Simulation summary

r²SCAN gives the InAlSe<sub>2</sub>(010) surface in Cc (8.7 Å thick) a CBM depth below vacuum of 3.20 eV. LDA gives the CsAuS(100) surface in Cmcm (10.4 Å thick) a CBM depth below vacuum of 2.65 eV.